With DFT-HSE06, we obtain for PbC4O4 in C2/m a calculated band gap of 2.89 eV. With r2SCAN+rVV10, we obtain for CaHTeI in Pmn21 a density of 3.85 g/cm³, an energy above competing phases of 108 meV/atom and a cohesive energy of 3.19 eV/atom. With DFT-r2SCAN, we obtain for LiSr2PdH6 in P4/mmm a logarithmic mean energy of the phonons that couple of 41.9 meV, a London penetration depth without defects in r2SCAN of 81 nm, a coherence length without defects in r2SCAN of 34 nm, a spread of the superconducting gap over the Fermi surface in r2SCAN of 28 % and a product of λ and the phonons' mean square energy in r2SCAN of 3771 meV². With r2SCAN+rVV10, we obtain for Na2CdTe2 in Ibam a density of 4.48 g/cm³ and a cohesive energy of 2.58 eV/atom. With DFT-r2SCAN, we obtain for LaRu2Si2 in I4/mmm a formation energy of -0.94 eV per atom. Calculations on GeAsTe in P3m1 with DFT-r2SCAN yield a volume of 23.2 Å³ per atom. Calculations on Ba3WO3N2 in Cc with r2SCAN+rVV10 yield a formation energy of -2.23 eV per atom. Calculations on AcRu2Si2 in I4/mmm with PBEsol, Reuss's bound at 300 K yield a Reuss bulk modulus at 300 K by PBEsol of 107 GPa. Experiment gives Cu2HgI4 (cubic (dark brown), F-43m) a density of 6.102 g/cm³. Calculations on Cu2HgI4 in I-4 with r2SCAN+D4 yield a density of 6.04 g/cm³ and an energy above competing phases of 6 meV/atom. Calculations on ZrF3 in P4/n with DFT-r2SCAN yield a net magnetic moment of 0.00 μB per atom. Calculations on Li6MgBr6Cl2 in Fm-3m with r2SCAN, of the electrons alone, at long wavelengths yield a refractive index of 1.760 and a birefringence of 0.000. Calculations on NaNbSe2 in P63/mmc (temperature: 300) with Boltzmann equation in PET-MAD (on a structure that the potential relaxed and DFT didn't) yield a mean lattice thermal conductivity at 300 K by the Boltzmann equation in a learned potential of 6.90 W/(m K), a lattice thermal conductivity in its best direction at 300 K by the Boltzmann equation in a learned potential of 8.60 W/(m K), a lattice thermal conductivity in its worst direction at 300 K by the Boltzmann equation in a learned potential of 3.50 W/(m K), a ratio of the best direction's lattice thermal conductivity to the worst's at 300 K by the Boltzmann equation in a learned potential of 2.48, a mean lattice thermal conductivity with one isotope of each element at 300 K by the Boltzmann equation in a learned potential of 7.00 W/(m K) and a mean width of the phonons, as a share of their frequency, at 300 K by the Boltzmann equation in a learned potential of 1.2 %. Calculations on CsBaF3 in R3c with DFT-r2SCAN yield a volume of 24.9 Å³ per atom. Calculations on RaHCl in P4/nmm with DFT-r2SCAN yield a volume of 25.6 Å³ per atom. With HSE06+D3, we obtain for HgHSO4 in P-1 a calculated band gap of 4.73 eV. With DFT-HSE06, we obtain for cubic LiZnSb a calculated band gap of 1.14 eV.